Simulation summary

Task: estimate the DD-RSH-CAM result for Y on In's site in zinc-blende InP in F-43m.
Answer: distance from the Y atom to its nearest neighbour, P (charge 0) 2.63 Å and displacement of the Y atom from the lattice site (charge 0) 0.13 Å

Q: What does HSE06 give for the Y_Ga defect in GaP (remark: this charge state isn't settled)?
A: The distance from the Y atom to its nearest neighbour, P (charge 0) is 2.58 Å and the displacement of the Y atom from the lattice site (charge 0) is 0.23 Å.